DFT results

With LDA on r²SCAN geometries, we obtain for slip by 1/2[11̄0] on the (111) plane in cadmium telluride (space group F4̄3m) (shuffle set, εxx = εyy = +2% with x and y in the slip plane) (remark: not checked against measurements) a γ_usf with in-plane atomic positions held fixed and relaxation along the plane normal of 523 mJ/m².
With r2SCAN, we obtain for slip along [100] on the (011) plane of molybdenum disilicide (space group I4/mmm) (interplanar spacing 0.98 Å at the slip plane) (remark: not checked against measurements) a γ_usf with in-plane atomic positions held fixed and relaxation along the plane normal of 2024 mJ/m², a normalised shear displacement at the peak of the γ-line, out-of-plane relaxation only of 0.5 and a maximum restoring stress, relaxation along the plane normal only of 21.91 GPa.
With PBEsol on r²SCAN geometries, we obtain for slip by 1/2[11̄0] on the (111) plane in silicon carbide (space group F4̄3m) (shuffle set, εxx = εyy = +2% with x and y in the slip plane) (remark: not checked against measurements) a γ_usf with in-plane atomic positions held fixed and relaxation along the plane normal of 3776 mJ/m².
Calculations on slip by 1/2[110] on the (001) plane in zinc(II) selenide (space group F4̄3m) (interplanar spacing 1.42 Å at the slip plane) with LDA on r²SCAN geometries (remark: not checked against measurements) yield a γ_usf with in-plane atomic positions held fixed and relaxation along the plane normal of 1712 mJ/m².